Computed values

crystal; system; functional; remark; energy change on moving La from the middle of the film to the given site (negative if favorable) [eV per La]
a free-standing (100) film of 6 cation layers cut from polar orthorhombic (Pca21) HfO2; polar axis c, 1×2 cell, bare, doped with 1 La for Hf and 1 F for O per 51 Å² cell, dopants in the second cation layer; r2SCAN+rVV10; this method missed its lab check; -0.356